First-principles data

According to hybrid DFT (HSE06), a substitutional scandium impurity at the hafnium site in ferroelectric orthorhombic hafnium oxide (charge 0, spin 1/2, about C1 symmetry, nucleus: O with 2 Hf at 2.02 to 2.11 Å and 1 Sc at 2.16 Å, 2.68 Å from the atom with the most spin) (remark: a lower, rearranged state exists; the electron may be partly the host's own) has a ¹⁷O A-tensor eigenvalue of smallest magnitude of 1.18 MHz, an intermediate-magnitude principal value of the ¹⁷O hyperfine tensor of 1.41 MHz, a largest-magnitude principal value of the ¹⁷O hyperfine tensor of -19.4 MHz and a core correction A1c to the ¹⁷O Fermi-contact hyperfine coupling of 5.64 MHz.